DFT results

reaction Mo((CH3)3CN)2* + O* → Mo(CH3C(CH2)(CH3)N)((CH3)3CN)* + OH* on Mo(321) by RPBE//rev-vdW-DF2 (remark: this method puts whole depositions too far uphill) -> energy of reaction with all species adsorbed separately -0.33 eV
CH₃CH* → CH₃* + CH* on Rh(111) by optB88-vdW//rev-vdW-DF2 (remark: not checked against measurements) -> energy of reaction with all species adsorbed separately -0.11 eV
a-TiO₂ with an OH site density of 4.1 sites/nm², reaction [C2H3O2]* + MoCl5 → Cl* + [C2H3O2]MoCl4* at a full inhibitor layer of acetic acid (bound by AcOH + OH* → C2H3O2* + H2O; 4.1 per nm²), less one molecule per cell,, A = 1.46 nm² per cell by rev-vdW-DF2//r2SCAN+rVV10 (remark: not checked against measurements; one patch of a glass that a learned potential made; other bonds change too) -> reaction energy before product desorption, relative to the separated reactants -0.51 eV
decomposition SiF₃I* → SiF₃* + I* over MnP-structured RhSi (011), Si termination, axes b < a < c by r2SCAN+rVV10//rev-vdW-DF2 (remark: not checked against measurements) -> energy of reaction with all species adsorbed separately -1.46 eV
the reaction Ru(cyclo[CH2CHCHCHCHCH])* → Ru* + cyclo[CH2CHCHCHCHCH]* on Ru(10-11) by r2SCAN+rVV10//rev-vdW-DF2 (remark: this method puts whole depositions too far uphill) -> energy of reaction with all species adsorbed separately -0.14 eV
amorphous SiO₂ with a methylated surface, used as a model of SiOCH, having 2.8 Si-CH₃ and 1.4 OH per square nanometer, reaction O-H* + Ru(chd)(CO)3 → O-Ru(CO)3(chd·H)* (Ru(chd)(CO)3 = tricarbonyl(1,3-cyclohexadiene)ruthenium) at a full inhibitor layer of butylphosphonic acid (bound by BuPO3H2 + OH* → PC4H10O3* + H2O; 0.7 per nm²), A = 1.45 nm² per cell by HSE06-D3(BJ)//r2SCAN+rVV10 (remark: not checked against measurements; one patch of a glass that a learned potential made; the slab may have a lower form) -> reaction energy before product desorption, relative to the separated reactants 1.78 eV
a-Ta₂O₅ with an OH site density of 4.7 sites/nm², reaction Ru(chd)(CO)3 → Ru(chd)(CO)2* + CO (Ru(chd)(CO)3 = tricarbonyl(1,3-cyclohexadiene)ruthenium), A = 1.27 nm² per cell by r2SCAN+rVV10 (remark: not checked against measurements; one patch of a glass that a learned potential made; the slab has a lower form) -> reaction energy before product desorption, relative to the separated reactants 0.19 eV, ΔEr for non-interacting reactants going to non-interacting products 0.41 eV, E_des of the gaseous product 0.22 eV
reaction C2* → 2 C* on Si/Ti-terminated C54-TiSi2(131) (axes a < b < c) by r2SCAN+rVV10//rev-vdW-DF2 (remark: not checked against measurements; the surface itself rearranges) -> energy of reaction with all species adsorbed separately 0.61 eV
reaction Al(CH3CH(CH2)CH3)2(Cp)* → Al(CH3CH(CH2)CH3)2* + (Cp)* on Al-terminated RuAl(100) by RPBE//rev-vdW-DF2 (remark: this method puts whole depositions too far uphill) -> energy of reaction with all species adsorbed separately -0.23 eV
the reaction CN* → C* + N* on Si-terminated TiSi(210) (axes b < c < a) by r2SCAN+rVV10//rev-vdW-DF2 (remark: not checked against measurements; the surface itself rearranges) -> energy of reaction with all species adsorbed separately -0.12 eV
the reaction iPr-amd* → CH3CH(CH3)NCCH3* + CH3CH(CH3)N* on Ni/Si-terminated NiSi(111), iPr-amd: N,N'-diisopropylacetamidinate by optB88-vdW//rev-vdW-DF2 (remark: not checked against measurements) -> energy of reaction with all species adsorbed separately -0.70 eV
reaction Ir(hfac)(CO)2* → Ir(hfac)(CO)* + CO* on Ir(111), hfac: hexafluoroacetylacetonate by r2SCAN+rVV10//rev-vdW-DF2 (remark: this method puts whole depositions too far uphill) -> energy of reaction with all species adsorbed separately -0.23 eV